DFT results

| Formula | Space group | Case | Functional | Calculated smallest valence-to-conduction band gap at the same k-point [eV] |
|---|---|---|---|---|
| Zn₅PbSe₆ | P3m1, #156 | - | DFT (LDA) | 1.081 |
| LiO₂Br | P4₂/ncm, #138 | under biaxial strain of +1.2% in the (001) plane | HSE06+D3 | 3.245 |